Calculated properties

| Compound | Method | Ionization energy [eV] |
|---|---|---|
| (001) tetragonal PbO surface | r2SCAN+rVV10 | 4.4 |